Si(001)-(2×1):H surface, apart from the reacting sites, reaction C2H2(g) → C2H2* (addition to dangling bonds; one C atom bonds to each site) at the two atoms of one dimer (bare Ge and bare Ge), 2.36 nm² cell / transition-state theory on HSE06-D3(BJ)//r²SCAN+rVV10 (remark: r2SCAN+rVV10 missed its lab check on barriers) / log10 of the rate of crossing the barrier in s⁻¹ (from the gas at 1 Torr, per free site, 400 °C): 4.5 / log10 of the rate of crossing the barrier in s⁻¹ (from the gas at 1 Torr, per free site, 600 °C): 4.2 / log10 of the rate of crossing the barrier in s⁻¹ (from the gas at 1 Torr, per free site, 800 °C): 4.0 / log10 of the rate of crossing the barrier in s⁻¹ (from the gas at 1 Torr, per free site, 1000 °C): 3.9 / log10 of the rate constant of crossing the barrier in s⁻¹ (from the adsorbed state, 400 °C): 9.9 / log10 of the rate constant of crossing the barrier in s⁻¹ (from the adsorbed state, 600 °C): 10.4
Cu(111) (clean surface), methoxo(methyl)bis(methylcyclopentadienyl)hafnium adsorbed on a full inhibitor layer of 3-hexyne (bound by hexyne → C6H9* + ½ H2; 2.7 per nm²), less one molecule per cell,, 1.48 nm² cell, gas at 10 Pa / transition-state theory on rev-vdW-DF2//r²SCAN+rVV10 (remark: not checked against measurements; with estimated vibrations) / log10 of the equilibrium fractional coverage by the intact molecule, ignoring reactions (250 °C): -7.7